DFT results

formula & space group & case & functional & median phonon MFP for thermal transport [nm] & median group velocity of heat-carrying phonons [km s⁻¹] & κ-weighted median phonon relaxation time [ps] \\
\hline
Cr$_2$Ta & Fd-3m & evaluated at temperature T = 300 K & r2SCAN & 140 & 2.6 & 44 \\
ZnMg$_6$CaO$_8$ & P4/mmm & evaluated at temperature T = 600 K & r2SCAN & 21 & 5.3 & 3.8 \\
La2WO6 & Pmn21 & at 300 K & r2SCAN & 23 & 2.0 & 10 \\
InMnO$_3$ & P6$_3$cm & evaluated at temperature T = 300 K & r2SCAN+U & 43 & 3.2 & 7.9 \\
YbAl$_3$B$_4$O$_{12}$ & R32 & evaluated at temperature T = 600 K & r2SCAN & 3.9 & 3.1 & 1.0 \\
Pt5Al3 & Pbam & at 300 K & r2SCAN & 11 & 1.8 & 5.2 \\
AuYSe$_2$ & Pmn2$_1$ & evaluated at temperature T = 300 K & r2SCAN+rVV10 & 3.3 & 1.6 & 2.3 \\
AlCuP$_2$S$_6$ & R3 & evaluated at temperature T = 600 K & r2SCAN+rVV10 & 30 & 3.6 & 8.5 \\